[r²SCAN-L] hcp Al in P63/mmc, As substituting for Al, 1 in 36 (remark: doubtful: it includes the strain energy of another functional's geometry): substitution energy = 0.81 eV
[hybrid DFT (HSE06)] M-type LuTaO4 in C2/c, Re substituting for Lu, 1 in 4: substitution energy = 9.56 eV
[DFT (PBEsol)] Sc2SbS in #166, Se(S), 1 in 7: substitution energy = 0.55 eV
[PET-OMat-S+D3(BJ) (machine-learned potential)] BeZn3Te4 in #215, Sb(Te), 1 in 16: substitution energy = 1.28 eV
[DFT (r2SCAN)] Cu11In9 in #10, Pb(In) (site 1 of 5), 1 in 18 (remark: doubtful): substitution energy = 0.87 eV
[MS-PBEl] Ta3MoN4 in #10, C(N) (next to 1 Mo and 5 Ta), 1 in 16 (remark: doubtful: it includes the strain energy of another functional's geometry): substitution energy = 0.90 eV
[DFT (r2SCAN)] Mo8P5 in #6, C(P) (site 3 of 5), 1 in 10: substitution energy = 2.02 eV
[r²SCAN+SOC] ordered Ga0.875Al0.125Sb in #38, Ge(Ga) (site 3 of 4), 1 in 14 (remark: doubtful: it includes the strain energy of another functional's geometry): substitution energy = 1.08 eV
[r²SCAN+rVV10] LaCrS3 in #62, Sb(S) (next to 2 Cr), 1 in 24: substitution energy = 3.18 eV
[DFT (r2SCAN)] Ga5N2As2Sb in #160, Ge(As) (site 1 of 2), 1 in 8: substitution energy = 1.08 eV
[r²SCAN-L] Ca2Ir4ZnSi3 in P-4m2, As substituting for Si (4-fold site), 1 in 9 (remark: doubtful: it includes the strain energy of another functional's geometry): substitution energy = 0.39 eV
[r²SCAN+rVV10] Sn2OF5 in #12, S(O), 1 in 4 (remark: doubtful: it includes the strain energy of another functional's geometry): substitution energy = 3.16 eV
[PET-MAD-S 1.6 (machine-learned potential)] AuCu6Sn5 in #6, In(Sn) (site 4 of 5), 1 in 10 (remark: doubtful: it relaxed to a cell whose proportions differ from the given one's by over 8%): substitution energy = -0.14 eV
[DFT (r2SCAN)] B2 NiAl, Ti(Ni), 1 in 16: substitution energy = 1.91 eV
[hybrid DFT (HSE06)] ordered Sn0.75Ge0.25S0.75Se1.25 in #156, Nb(Sn) (site 2 of 3), 1 in 12 (remark: doubtful: it includes the strain energy of another functional's geometry): substitution energy = -1.41 eV
[r²SCAN+SOC] V4ZnGeC2 in #187, B(C), 1 in 8: substitution energy = 0.77 eV